Calculated properties

monoclinic HfO2 in P21/c, Sn on Hf's site next to interstitial H, charge 0, spin 1/2, about C1 symmetry, nucleus: Hf with 7 O at 2.06 to 2.23 Å, 3.95 Å from the atom with the most spin by HSE06 (remark: this charge is never the stable one; the isotropic part lacks core polarization) => isotropic hyperfine coupling constant of ¹⁷⁷Hf 7.07 MHz, dipolar ¹⁷⁷Hf hyperfine coupling constant T (A∥ = a_iso + 2T) 0.77 MHz